Computed values

## H loss from cyclo[C(CF3)CHC(CF3)OSiHO]* to the surface, giving cyclo[C(CF3)CHC(CF3)OSiO]* + H*, on Ir(211)
RPBE//rev-vdW-DF2 results
remark: the saddle is mainly another motion than the bond's breaking
forward barrier E_a,fwd, referenced to the adsorbed reactant: 0.46 eV

## amorphous InGaZnO4, O atom (bonded to 2 Ga and 1 Zn; 3.17 Å from the defect) at interstitial H (charge -1; as a hydroxyl; nearest metals Zn at 2.4 Å, Ga at 2.5 Å, Ga at 2.7 Å, Zn at 2.9 Å and Zn at 2.9 Å)
HSE06 on r2SCAN geometries results
remark: such values missed their lab check; a learned potential made the glass; it may ionize in a larger cell; metals trap two of the electrons, and in HSE06 such forms are almost never as stable as charge +1
¹⁷O quadrupolar coupling constant C_Q: -4.30 MHz

## dissociation step *CH3C(CH)NC(CH3)N → *CH3C(CH)N + *CH3CN on the (110) facet of NiAl terminated by both Al and Ni
rev-vdW-DF2 results
N–C distance in the transition state, breaking bond: 2.05 Å
absolute value of the transition-state imaginary frequency, frozen slab: 371 cm⁻¹
Bader charge on the adsorbate in the transition state (net): -2.49 e
E_ZPE(TS) − E_ZPE(IS): -0.11 eV

## a free-standing (01-12) film of 14 cation layers cut from α (corundum, R-3c) Al2O3, indexed on a 4.8 × 4.8 × 13.0 Å cell, bare
one-shot HSE06 on r2SCAN+rVV10 orbitals and geometries results
remark: this method missed its lab check; the k-mesh can miss a band edge
average bulk-referenced IP of the two surfaces: 8.13 eV

## β-silicon nitride, complex formed by a Ge-for-Si substitution and H in an interstitial position (Ge_Si–H_i), charge +1, C1 symmetry, local vibrational mode: the 3rd highest of 4, a bend or wag of H across its bond to N
r2SCAN results
harmonic frequency ω: 1376 cm⁻¹
harmonic vibrational frequency with one ¹⁴N atom 1.07 Å from the defect's H replaced by ¹⁵N: 1375 cm⁻¹

## reaction Rh(Me-amd)* + O* → Rh(CH3NC(CH3)NCH2)* + OH* on Rh(111), Me-amd: N,N'-dimethylacetamidinate
optB88-vdW//rev-vdW-DF2 results
remark: this method puts whole depositions too far uphill
reaction energy relative to isolated adsorbed species, without coadsorbate interactions: 0.06 eV

## In-Ga-Zn oxide (amorphous, 1:1:2 metal atomic ratio), In atom (neighbours O at 2.05, 2.11, 2.15 and 2.17 Å; nearest metal Ga at 3.38 Å; 2.2 Å from the defect) at an O vacancy (charge +1; the missing O was bonded to 2 In and 1 Ga; nearest metals Ga at 1.8 Å, In at 2.2 Å, In at 2.2 Å, Ga at 3.3 Å and Ga at 3.5 Å)
LAK on r2SCAN geometries results
remark: a learned potential made the glass; it may ionize in a larger cell; this form is never the stable one in HSE06
s contribution to the local spin moment in the PAW sphere: 0.012 electrons
p contribution to the atom's net spin in its projector augmented-wave (PAW) sphere: -0.001 electrons
l = 2 spin population in the atom's PAW augmentation sphere: 0.001 electrons

## tetragonal Ta2Be (space group #140), (100) top surface, current along [001], single crystal with fully diffuse surfaces
r2SCAN + a Boltzmann size-effect model results
remark: not checked against measurements; its bulk resistivity comes from a calculation that missed its lab check
resistivity at 295 K for a film thickness of 5 nm: 29.0 μΩ·cm
resistivity at 295 K for a film thickness of 10 nm: 25.8 μΩ·cm
resistivity at 295 K for a film thickness of 20 nm: 24.2 μΩ·cm